Q: What does VASP (r2SCAN) give for +0.36%-strained GaAs with Ge impurities at a density of 9×10¹⁴ cm⁻³?
A: The E_bind is 27.4 meV, the RMS radius is 3.57 nm and the carrier freeze-out point is 58.3 K.

Q: What does DFT-HSE06 give for Ce2N2BrCl in P4mm, tetragonal?
A: The calculated smallest direct band-gap energy Eg,dir is 2.79 eV and the volumetric mass density is 5.48 g/cc.